| compound | space group | theory | result |
|---|---|---|---|
| rhombohedral IrCu3 | R-3m | DFT-r2SCAN | unscreened plasma energy of the conduction electrons 6.71 eV; smallest principal value of unscreened ħω_p 5.80 eV; −Re(ε)/Im(ε) at a wavelength of 633 nm 0.60; solar absorptance of an opaque sample 29 %; T_lum (film thickness 10 nm) 22 %; hyperbolic window width 0.00 eV |
| monoclinic Ba2Ir2Sn2N | C2/m | DFT-r2SCAN | unscreened plasma energy of the conduction electrons 3.74 eV; smallest principal value of unscreened ħω_p 2.18 eV; lowest plasmon energy ħω_pl 10.72 eV; solar absorptance of an opaque sample 53 %; T_lum (film thickness 10 nm) 40 %; hyperbolic window width 0.00 eV |
| rhombohedral La2Rh2Ir5 | R-3m | DFT-r2SCAN | unscreened plasma energy of the conduction electrons 3.27 eV; smallest principal value of unscreened ħω_p 2.47 eV; −Re(ε)/Im(ε) at a wavelength of 633 nm 0.29; solar absorptance of an opaque sample 34 %; T_lum (film thickness 10 nm) 15 %; hyperbolic window width 0.00 eV |
| La2Rh5C3 | P4/mbm | DFT-r2SCAN | unscreened plasma energy of the conduction electrons 2.28 eV; smallest principal value of unscreened ħω_p 2.17 eV; lowest plasmon energy ħω_pl 10.82 eV; solar absorptance of an opaque sample 47 %; T_lum (film thickness 10 nm) 27 %; hyperbolic window width 0.00 eV |